Simulation summary

Mn2NbO7P [Cm], calculated at 300 K / r²SCAN+U / lattice thermal conductivity (κl) along [100]: 2.7 W m-1 K-1 / κL,b: 2.2 W m-1 K-1 / κL along c: 2.6 W m-1 K-1